MS0 gives the (110) surface plane of intermetallic Mg₅Hf₃ [P4/mmm, #123] (d_slab = 4.4 Å) (remark: doubtful: it includes the strain energy of another functional's geometry) a surface energy per unit area of 1.13 J m-2. PET-OMAD-S+D3(BJ) (machine-learned potential) predicts that the (100) surface of LuAgTe2 [P-421m] (13.7 Å film) has a surface energy per unit area of 0.91 J m-2. r2SCAN+SOC gives the (110) surface plane of intermetallic PtZnIn [F4̄3m, #216] (d_slab = 10.9 Å) (remark: doubtful: it includes the strain energy of another functional's geometry) a surface energy per unit area of 1.01 J m-2. Measurements on Ag (Fm-3m) find a mean surface energy of 1.1 J/m² (solid-vapour, at the melting point). EAM (force field) predicts that the (101̄1) surface plane of 2H-Ag (d_slab = 10.9 Å) has a surface energy per unit area of 0.67 J m-2. HSEsol gives the (001) surface plane of SrSeO₄ [Cmcm, #63] (d_slab = 11.3 Å) (remark: doubtful: it includes the strain energy of another functional's geometry) a surface energy per unit area of 0.34 J m-2. HISS gives the (010) surface of Pt5NiGe3 [Amm2] (17.3 Å film) (remark: doubtful: it includes the strain energy of another functional's geometry) a surface energy per unit area of 1.50 J m-2. optB88-vdW predicts that the (010) surface of TaRh2 [Cmmm] (17.9 Å film) has a surface energy per unit area of 2.90 J m-2. DFT-LDA gives the (110) surface plane of L21 YAg₂In (d_slab = 4.9 Å) (remark: doubtful: it includes the strain energy of another functional's geometry) a surface energy per unit area of 1.26 J m-2.